Simulation summary

Task: estimate the DFT-r2SCAN result for an O atom (bonded to 2 In and 1 Zn; 3.77 Å from the defect) at interstitial H (charge -1; as H on metal; nearest metals Ga at 1.5 Å, Ga at 2.8 Å, Zn at 3.0 Å, Ga at 3.1 Å and Zn at 3.7 Å) in low-density a-InGaZnO<sub>4</sub> (ρ = 5.24 g/cm³) (remark: not checked against measurements; a learned potential made the glass; usually not the lowest form at this charge; without the cell's charged background, about 0.2 eV higher per unit of positive charge; with the core hole its sign may differ).
Answer: initial-state contribution to the O 1s binding energy shift from the average over O atoms in the defect-free film -0.70 eV and defect-induced initial-state shift in the O 1s binding energy of the same atom -0.08 eV

Q: What does DFT-r2SCAN give for an O atom (bonded to 2 Ga and 1 Zn; 3.06 Å from the defect) at an O vacancy holding one H (charge +1; as H on metal; the missing O was bonded to 2 Ga and 1 Zn; nearest metals Ga at 1.7 Å, Zn at 1.9 Å, Ga at 2.1 Å, Ga at 2.9 Å and In at 3.5 Å) in amorphous In-Ga-Zn oxide (In:Ga:Zn = 1:3:2) (remark: not checked against measurements; a learned potential made the glass; without the cell's charged background, about 0.2 eV higher per unit of positive charge; with the core hole its sign may differ)?
A: The initial-state contribution to the O 1s binding energy shift from the average over O atoms in the defect-free film is 0.31 eV and the defect-induced initial-state shift in the O 1s binding energy of the same atom is -0.10 eV.

Q: What does DFT-r2SCAN give for an O atom (neighbours Ga at 1.83 Å (which has 4 O), Zn at 1.92 Å (4 O), Zn at 1.98 Å (4 O)) in amorphous indium gallium zinc oxide with an atomic ratio of In:Ga:Zn = 1:1:4 (defect-free, quenched sample 2) (remark: not checked against measurements; a learned potential made the glass)?
A: The initial-state contribution to the O 1s binding energy shift from the average over O atoms in the defect-free film is -0.12 eV.

Q: What does DFT-r2SCAN give for an O atom (bonded to 2 In and 2 Zn; 3.56 Å from the defect) at an O vacancy holding one H (charge +1; as H on metal; the missing O was bonded to 1 In, 1 Ga and 1 Zn; nearest metals Ga at 1.7 Å, Zn at 1.9 Å, In at 2.9 Å, Zn at 3.5 Å and Ga at 3.5 Å) in amorphous indium gallium zinc oxide with an atomic ratio of In:Ga:Zn = 1:2:1 (remark: not checked against measurements; a learned potential made the glass; includes a lasting rearrangement of the glass; without the cell's charged background, about 0.2 eV higher per unit of positive charge; with the core hole its sign may differ)?
A: The initial-state contribution to the O 1s binding energy shift from the average over O atoms in the defect-free film is 0.07 eV and the defect-induced initial-state shift in the O 1s binding energy of the same atom is 0.01 eV.

Task: estimate the DFT-r2SCAN result for an O atom (bonded to 2 In and 2 Zn; 3.09 Å from the defect) at interstitial H (charge -1; as H on metal; nearest metals Zn at 1.6 Å, In at 2.0 Å, In at 2.4 Å, Zn at 2.8 Å and Ga at 3.7 Å) in amorphous indium gallium zinc oxide with an atomic ratio of In:Ga:Zn = 2:1:1 (remark: not checked against measurements; a learned potential made the glass; usually not the lowest form at this charge; includes a lasting rearrangement of the glass; without the cell's charged background, about 0.2 eV higher per unit of positive charge; with the core hole its sign may differ).
Answer: initial-state contribution to the O 1s binding energy shift from the average over O atoms in the defect-free film 0.14 eV and defect-induced initial-state shift in the O 1s binding energy of the same atom 0.35 eV

Q: What does DFT-r2SCAN give for an O atom (bonded to 4 In; 3.64 Å from the defect) at an O vacancy holding one H (charge +1; as H on metal; the missing O was bonded to 2 In and 2 Zn; nearest metals Zn at 1.7 Å, In at 2.5 Å, In at 2.7 Å, Zn at 2.8 Å and Ga at 3.1 Å) in amorphous indium gallium zinc oxide with an atomic ratio of In:Ga:Zn = 5:1:3 (remark: not checked against measurements; a learned potential made the glass; includes a lasting rearrangement of the glass; without the cell's charged background, about 0.2 eV higher per unit of positive charge; with the core hole its sign may differ)?
A: The initial-state contribution to the O 1s binding energy shift from the average over O atoms in the defect-free film is 0.22 eV and the defect-induced initial-state shift in the O 1s binding energy of the same atom is 0.24 eV.

Q: What does DFT-r2SCAN give for an O atom (bonded to 4 In; to 3 In without the defect; 3.56 Å from the defect) at interstitial H (charge -1; as a hydroxyl; nearest metals In at 2.7 Å, In at 2.9 Å, In at 2.9 Å, In at 3.0 Å and In at 3.2 Å) in amorphous In2O3 (remark: not checked against measurements; a learned potential made the glass; the structure isn't a minimum in HSE06; it may ionize in a larger cell; metals trap two of the electrons, and in HSE06 such forms are almost never as stable as charge +1; includes a lasting rearrangement of the glass; without the cell's charged background, about 0.2 eV higher per unit of positive charge; with the core hole its sign may differ)?
A: The initial-state contribution to the O 1s binding energy shift from the average over O atoms in the defect-free film is -0.77 eV and the defect-induced initial-state shift in the O 1s binding energy of the same atom is -0.54 eV.

Q: What does DFT-r2SCAN give for an O atom (bonded to 4 In; 3.93 Å from the defect) at interstitial H (charge +1; as a hydroxyl; nearest metals In at 2.5 Å, In at 2.7 Å, Ga at 2.7 Å, In at 2.8 Å and In at 2.9 Å) in amorphous indium gallium zinc oxide with an atomic ratio of In:Ga:Zn = 10:1:1 (remark: not checked against measurements; a learned potential made the glass; includes a lasting rearrangement of the glass; without the cell's charged background, about 0.2 eV higher per unit of positive charge; with the core hole its sign may differ)?
A: The initial-state contribution to the O 1s binding energy shift from the average over O atoms in the defect-free film is -0.16 eV and the defect-induced initial-state shift in the O 1s binding energy of the same atom is 0.10 eV.

Q: What does DFT-r2SCAN give for an O atom (bonded to 4 Zn; 2.81 Å from the defect) at an O vacancy holding two H (charge 0; as two H on metals; the missing O was bonded to 1 In and 3 Zn; nearest metals Zn at 1.9 Å, Zn at 2.1 Å, In at 2.1 Å, Zn at 2.8 Å and Zn at 3.3 Å) in amorphous indium gallium zinc oxide with an atomic ratio of In:Ga:Zn = 3:1:1 (remark: not checked against measurements; a learned potential made the glass; with the core hole its sign may differ)?
A: The initial-state contribution to the O 1s binding energy shift from the average over O atoms in the defect-free film is 0.50 eV and the defect-induced initial-state shift in the O 1s binding energy of the same atom is 0.13 eV.

Task: estimate the DFT-r2SCAN result for an O atom (bonded to 1 In and 2 Zn; 3.60 Å from the defect) at interstitial H (charge -1; as H on metal; nearest metals In at 1.9 Å, In at 2.0 Å, In at 2.2 Å, Zn at 2.9 Å and In at 3.5 Å) in amorphous indium gallium zinc oxide with an atomic ratio of In:Ga:Zn = 5:1:6 (remark: not checked against measurements; a learned potential made the glass; usually not the lowest form at this charge; includes a lasting rearrangement of the glass; without the cell's charged background, about 0.2 eV higher per unit of positive charge; with the core hole its sign may differ).
Answer: initial-state contribution to the O 1s binding energy shift from the average over O atoms in the defect-free film -0.24 eV and defect-induced initial-state shift in the O 1s binding energy of the same atom 0.15 eV

Task: estimate the DFT-r2SCAN result for an O atom (bonded to 3 In and 1 Ga; 3.03 Å from the defect) at interstitial H (charge +1; as a hydroxyl; nearest metals In at 2.6 Å, Ga at 2.6 Å, In at 2.8 Å, In at 3.1 Å and In at 3.1 Å) in amorphous indium gallium zinc oxide with an atomic ratio of In:Ga:Zn = 3:2:1 (remark: not checked against measurements; a learned potential made the glass; includes a lasting rearrangement of the glass; without the cell's charged background, about 0.2 eV higher per unit of positive charge; with the core hole its sign may differ).
Answer: initial-state contribution to the O 1s binding energy shift from the average over O atoms in the defect-free film 0.29 eV and defect-induced initial-state shift in the O 1s binding energy of the same atom -0.02 eV

Task: estimate the DFT-r2SCAN result for an O atom (bonded to 1 In and 2 Ga; 2.94 Å from the defect) at an O vacancy (charge 0; the missing O was bonded to 1 In and 2 Ga; nearest metals Ga at 1.5 Å, Ga at 1.5 Å, In at 2.3 Å, Ga at 2.7 Å and Ga at 3.5 Å) in amorphous indium gallium zinc oxide with an atomic ratio of In:Ga:Zn = 2:3:1 (remark: not checked against measurements; a learned potential made the glass; with the core hole its sign may differ).
Answer: initial-state contribution to the O 1s binding energy shift from the average over O atoms in the defect-free film 0.35 eV and defect-induced initial-state shift in the O 1s binding energy of the same atom 0.28 eV